First-principles data

| crystal | symmetry | case | theory | remark | result |
|---|---|---|---|---|---|
| K2PF5 | I4mm, no. 107 | - | DFT (r2SCAN) | - | volume 16.2 Å^3/atom |
| Ca2Au2AsP | P3m1, no. 156 | [0001]–[11-20] shear strain: +3.6% | PET-MAD-S 1.6 (machine-learned potential) | doubtful | energy difference ΔE with respect to the unstrained lattice 2.236 meV per atom; shearing stress 0.930 GPa |
| fluorite-type nickel disilicide | - | [110]–[001] shear strain: +6.75% | MACE-MPA-0 (machine-learned potential) | - | wavenumber of the lowest-lying optical phonon at the Brillouin zone centre (negative if imaginary) 246.7 cm^-1 |
| WPd3 | I4/mmm, no. 139 | under 5 GPa | SG4 | without LO-TO splitting | highest optical phonon frequency at Γ 239 cm^-1 |